Formula & Symmetry & Method & Remark & Orientationally averaged effective hole mass (harmonic average) [m₀] \\
\hline
Cd$_2$HgTe$_4$Zn & Pm, no. 6 & PBEsol & doubtful: the gap is so narrow that the bands may be inverted & 0.064 \\